Computed values

As4 Cu12 S13 (I$\bar{4}$3m, #217), -1% (001) biaxial strain by PBE -> density of states within about 0.4 eV of the Fermi level 0.334 states/eV per atom
Ge1 Si1 W1 (Amm2, #38), +1% uniaxial deformation along [010] by PBE (remark: doubtful) -> density of states within about 0.4 eV of the Fermi level 0.202 states/eV per atom
Ga8 N5 P3 (P3m1, #156) by PBE -> density of states within about 0.4 eV of the Fermi level 0.274 states/eV per atom
orthorhombic PtRuPd2Si8 (Pmm2), on the lattice of Co2RuPtSi8 by PBE -> density of states within about 0.4 eV of the Fermi level 0.187 states/eV per atom
B8 La1 Th1 W2 (Amm2, #38) by r²SCAN -> density of states within about 0.4 eV of the Fermi level 0.236 states/eV per atom
B3 Cr1 Ni2 (Amm2, #38) by WC -> density of states within about 0.4 eV of the Fermi level 0.530 states/eV per atom
Cr1 Fe1 Rh2 (I4/mmm, #139) by PBEsol (remark: doubtful) -> density of states within about 0.4 eV of the Fermi level 1.038 states/eV per atom, spin polarisation near the Fermi level -25.31 %, largest spin moment on one atom 2.445 μB, energy relative to the Pmmm order 8.452 meV/atom
S4 W1 Zr1 (C2/m, #12), P = 3 GPa by PBE+D3(BJ) -> density of states within about 0.4 eV of the Fermi level 0.530 states/eV per atom
Ag1 Cu3 O8 (Amm2, #38) by PBE -> density of states within about 0.4 eV of the Fermi level 0.527 states/eV per atom
O2 W1 Zr1 (P$\bar{6}$, #174) by PBEsol -> density of states within about 0.4 eV of the Fermi level 0.585 states/eV per atom
TlSbSTe (Pmm2) by rVV10 -> density of states within about 0.4 eV of the Fermi level 0.457 states/eV per atom
Co4 Ni1 Si10 (R$\bar{3}$m, #166), +3% biaxial strain in (0001), no Poisson relaxation by PBEsol -> density of states within about 0.4 eV of the Fermi level 0.316 states/eV per atom, energy relative to the unstrained cell 29.11 meV/atom, mean in-plane stress, positive in tension 11.63 GPa
O8 Ti1 V1 W2 (Pmmm, #47), +3% (001) biaxial strain by PW91 (remark: doubtful) -> density of states within about 0.4 eV of the Fermi level 0.684 states/eV per atom
Co1 Ni2 Ru1 Si8 (Cmmm, #65), +2.25% (001) biaxial strain by PBE -> density of states within about 0.4 eV of the Fermi level 0.282 states/eV per atom, energy relative to the unstrained cell 8.743 meV/atom, mean in-plane stress, positive in tension 4.631 GPa
CdSnCuO3 (Pmm2) by revTPSS -> density of states within about 0.4 eV of the Fermi level 0.194 states/eV per atom
Hf1 N6 Ti3 Zr2 (P3m1, #156) by LDA -> density of states within about 0.4 eV of the Fermi level 0.380 states/eV per atom
Mo2 S7 Se1 Ta2 (P3m1, #156), +0.75% (0001) biaxial strain by PBE+D3(BJ) -> density of states within about 0.4 eV of the Fermi level 0.326 states/eV per atom, energy relative to the unstrained cell 1.503 meV/atom, mean in-plane stress, positive in tension 1.928 GPa
N2 Nb1 Ta1 (Pm, #6), +2% [100] uniaxial strain, lateral dimensions fixed by r²SCAN -> density of states within about 0.4 eV of the Fermi level 0.122 states/eV per atom, energy relative to the unstrained cell 7.177 meV/atom, uniaxial stress, positive in tension 10.24 GPa
Y2CuGa8 (P4/mmm), +1% uniaxial strain along [100] by PBE -> density of states within about 0.4 eV of the Fermi level 0.386 states/eV per atom, energy relative to the unstrained cell 0.383 meV/atom, uniaxial stress, positive in tension 0.812 GPa
Hg1 In1 Pt1 (R3m, #160) by LAK -> density of states within about 0.4 eV of the Fermi level 0.382 states/eV per atom
AuAg9InSn (Pm) by PBEsol -> density of states within about 0.4 eV of the Fermi level 0.298 states/eV per atom
Mo1 N6 W5 (Imm2, #44) by PBEsol -> density of states within about 0.4 eV of the Fermi level 0.509 states/eV per atom
Pt2 Sn1 Ta1 Te8 (P2/m, #10) by vdW-DF-cx -> density of states within about 0.4 eV of the Fermi level 0.564 states/eV per atom
IrRu (P4/mmm) by TPSS -> density of states within about 0.4 eV of the Fermi level 0.892 states/eV per atom